Simulation summary

crystal, symmetry, theory, theoretical minimum direct energy gap [eV], theoretical energy gap including spin-orbit interaction [eV]
ScInW2O8, P-3m1, HSE06, 4.44, 4.27
Rb2TlRuCl6, I4/m, r2SCAN+rVV10, 0.64, 0.50